Calculated properties

Zr2Ni12Si7 (space group P-3), Cu-for-Si substitution (Cu_Si) (6-fold site), 1/14 substitution | MACE-MPA-0 (machine-learned potential) | energy of substitution 1.62 eV
Hf3SnO8 (space group P2), S-for-O substitution (S_O) (site 1 of 4), 1/16 substitution | HSE06 (remark: doubtful) | energy of substitution 4.91 eV
La4Zn3Si5 (space group P-6m2), Al-for-Zn substitution (Al_Zn) (site 2 of 2), 1/9 substitution | HSE06 (remark: doubtful) | energy of substitution -0.25 eV
Y3AlO6 (space group Cmc21), Cd-for-Al substitution (Cd_Al), 1/4 substitution | HSE06 | energy of substitution 7.68 eV
iridium oxide (space group Pa-3), P-for-O substitution (P_O), 1/16 substitution | r2SCAN | energy of substitution 1.82 eV
MgCdZnO3 (space group C2/m), Y substituting for Mg, 1 in 6 | HSE06 (remark: doubtful: it includes the strain energy of another functional's geometry) | energy of substitution -1.26 eV
Ba3ZnN2O (space group P4/mmm), As-for-N substitution (As_N), 1/8 substitution | PET-OMat-S+D3(BJ) (machine-learned potential) | energy of substitution 0.27 eV
Ba2AuS3 (space group C2/m), Bi-for-Au substitution (Bi_Au), 1/5 substitution | SevenNet-0 (machine-learned potential) | energy of substitution -0.13 eV